Computed values

DFT-PBEsol run on CsK2CoO2 (I4/mmm) finished: largest atomic spin magnetic moment = 1.642 Bohr magnetons
optB88-vdW+U run on copper metasilicate (Pmma) (remark: not the ground state) finished: largest atomic spin magnetic moment = 0.705 Bohr magnetons
GAM run on MnAuO3 (P21/m), (100)-oriented surface, 17.8 Å thick layer (remark: not the ground state) finished: largest atomic spin magnetic moment = 3.778 Bohr magnetons
HISS run on V2AgO6 (P-1), (100)-oriented surface, 3.5 Å thick layer (remark: doubtful) finished: largest atomic spin magnetic moment = 0.597 Bohr magnetons
r2SCAN+D3(BJ)-ATM run on copper selenate (C2/c) finished: largest atomic spin magnetic moment = 0.697 Bohr magnetons; vs experiment: CuSeO4 (Pnma): ordered moment = 0.9 μB (for Cu, 7.2 K)
HISS run on Ca2Ru3O8 (C2/m) (remark: doubtful: the run may have ended in a false, metastable or unconverged electronic or spin state) finished: largest atomic spin magnetic moment = 0.675 Bohr magnetons
DFT (r2SCAN) run on SrLaCoH6 (F-43m) (remark: doubtful) finished: largest atomic spin magnetic moment = 1.464 Bohr magnetons
DFT (r2SCAN) run on YbVO4 (I41/amd), (110) surface, 9.9 Å film (remark: 4f levels left out; 4f moments left out) finished: largest atomic spin magnetic moment = 0.000 Bohr magnetons
r2SCAN+rVV10 run on NiPtO3 (R-3), F_O defect, substituted fraction x = 1/24 (remark: not the ground state) finished: largest atomic spin magnetic moment = 1.647 Bohr magnetons
hybrid DFT (HSE06) run on PdNiF6 (R-3), (10-10) surface, 7.1 Å film finished: largest atomic spin magnetic moment = 1.742 Bohr magnetons
hybrid DFT (HSE06) run on K2MnI5 (I4mm), (100)-oriented surface, 4.2 Å thick layer finished: largest atomic spin magnetic moment = 4.321 Bohr magnetons
DFT-PBEsol run on CePt2RhB (P4/mmm) finished: largest atomic spin magnetic moment = 0.573 Bohr magnetons, mixing energy relative to CeRh3B and CePt3B in the Pm-3m structure = 14.73 meV atom⁻¹